Calculated properties

L12 TaCo3 (Pm-3m) (+3% biaxial strain in the (111) plane, other dimensions held) was studied in CHGNet 0.3.0 (machine-learned potential), where its energy relative to the unstrained cell equals 30.14 meV/atom and its mean in-plane stress, positive in tension equals 11.92 GPa.
A nanosheet of CuCl₂ (uniaxial ΔL/L_0 = +1.5% along the in-plane direction orthogonal to a shortest lattice vector) was studied in SevenNet-0 (machine-learned potential), where its energy relative to the unstrained cell equals 0.175 meV/atom and its uniaxial stress, positive in tension equals 0.095 N/m.
Within MACE-MPA-0 (machine-learned potential), ordered Sn₀.₀₆₂₅Si₀.₄₃₇₅Ge₀.₅ (Cm, no. 8) (biaxially strained by -2.4% in the (100) plane) is found to have an energy relative to the unstrained cell of 12.82 meV/atom and a mean in-plane stress, positive in tension of -3.959 GPa.
Within PET-OMAD-S (machine-learned potential), HgCs₂GeCl₆ (Amm2, no. 38) (ε_[001] = +1.5%, uniaxial) is found to have an energy relative to the unstrained cell of 0.463 meV/atom and a uniaxial stress, positive in tension of 0.323 GPa.
β-HGaO₂ (biaxially strained by +1% in the (001) plane) was studied in PET-OMat-S (machine-learned potential), where its energy relative to the unstrained cell equals 1.508 meV/atom and its mean in-plane stress, positive in tension equals 2.852 GPa.
Bi2Sb2Se3STe2 (Pm) (+0.75% shear strain between [100] and [010]) was studied in PET-OMAD-S+D3(BJ) (machine-learned potential), where its energy relative to the unstrained cell equals 0.113 meV/atom and its shear stress equals 0.190 GPa.
Within PET-OMAD-S (machine-learned potential), Al13Os4 (C2/m) (+1.2% shear strain between [001] and [010]) is found to have an energy relative to the unstrained cell of 0.539 meV/atom and a shear stress of 0.963 GPa.
MoWTi₂Si₄ (Pmm2, no. 25) (biaxially strained by -3% in the (001) plane) was studied in MACE-MPA-0 (machine-learned potential) (remark: doubtful: it relaxed to a cell whose proportions differ from the given one's by over 8%), where its energy relative to the unstrained cell equals 13.33 meV/atom and its mean in-plane stress, positive in tension equals -0.667 GPa.
Ti₃WSi₄ (Pm, no. 6) (ε = +1% along [100], all other strain components zero) was studied in PET-OMat-S (machine-learned potential), where its energy relative to the unstrained cell equals 1.556 meV/atom and its uniaxial stress, positive in tension equals 3.327 GPa.
A nanosheet of MoSeTe (biaxial strain ε_∥ = -2.4%) was studied in r²SCAN, where its energy relative to the unstrained cell equals 15.88 meV/atom and its mean in-plane stress, positive in tension equals -3.259 N/m.
zinc-blende ZnS (F-43m) (+1% uniaxial strain along [110], other dimensions held) was studied in Stillinger-Weber (force field), where its energy relative to the unstrained cell equals 0.631 meV/atom and its uniaxial stress, positive in tension equals 1.008 GPa.
In3Al4P3As4 (R3m) (+1.6% biaxial strain in the (0001) plane) was studied in PET-OMAD-S+D3(BJ) (machine-learned potential), where its energy relative to the unstrained cell equals 5.260 meV/atom and its mean in-plane stress, positive in tension equals 2.220 GPa.
NiPtMn₆N₂ (P4/mmm, no. 123) (biaxially strained by +2.4% in the (001) plane) was studied in LDA (remark: doubtful), where its energy relative to the unstrained cell equals 24.93 meV/atom.
L12 Rh₃V (ε_[001] = +2.4%, uniaxial) was studied in MACE-MPA-0 (machine-learned potential), where its energy relative to the unstrained cell equals 7.423 meV/atom and its uniaxial stress, positive in tension equals 7.169 GPa.
BiNaH₆ (R-3, no. 148) (biaxially strained by +1.5% in the (0001) plane) was studied in MACE-MPA-0 (machine-learned potential), where its energy relative to the unstrained cell equals 0.326 meV/atom and its mean in-plane stress, positive in tension equals 0.242 GPa.
Al₂GaInO₆ (Cm, no. 8) (ε = +1.5% along [001], all other strain components zero) was studied in LDA, where its energy relative to the unstrained cell equals 2.064 meV/atom and its uniaxial stress, positive in tension equals 4.821 GPa.
ordered Sn₀.₇₅Si₀.₂₅O₂ (P2, no. 3) (ε_[100] = +2%, uniaxial) was studied in PET-OMat-S (machine-learned potential), where its energy relative to the unstrained cell equals 2.474 meV/atom and its uniaxial stress, positive in tension equals 3.645 GPa.
TiHfSi₂O₈ (Pmmm, no. 47) ((010) biaxial strain, ε_∥ = -4.5%, ε_⊥ = 0) was studied in r²SCAN (remark: doubtful), where its energy relative to the unstrained cell equals 100.9 meV/atom.
Mg3ZnO4 (Cmmm) (+1% uniaxial strain along [100]) was studied in rigid-ion Morse (force field), where its energy relative to the unstrained cell equals 0.754 meV/atom and its uniaxial stress, positive in tension equals 2.545 GPa.
Within PET-OMat-S (machine-learned potential), Al₂GaAsSb₂ (Pm, no. 6) ([010], [100] shear strain component = +2.25%) is found to have an energy relative to the unstrained cell of 1.815 meV/atom and a shear stress of 0.912 GPa.
ordered Sc₀.₅In₀.₅N (R-3m, no. 166) (ε_[0001] = -1.5%, uniaxial) was studied in MACE-MPA-0 (machine-learned potential), where its energy relative to the unstrained cell equals 2.086 meV/atom and its uniaxial stress, positive in tension equals -3.699 GPa.
Within SevenNet-l3i5 (machine-learned potential), SrFeCO2 (P4/mmm) (-2.4% biaxial strain in the (100) plane) is found to have an energy relative to the unstrained cell of 6.522 meV/atom and a mean in-plane stress, positive in tension of -3.006 GPa.
NbTeF₂ (P4/mmm, no. 123) (biaxially strained by +2.4% in the (001) plane) was studied in MACE-MPA-0 (machine-learned potential), where its energy relative to the unstrained cell equals 16.49 meV/atom and its mean in-plane stress, positive in tension equals 4.493 GPa.
rock-salt LaP (Fm-3m) (+3.6% shear strain between [110] and [001]) was studied in PBE+D3, where its energy relative to the unstrained cell equals 3.431 meV/atom and its shear stress equals 1.117 GPa.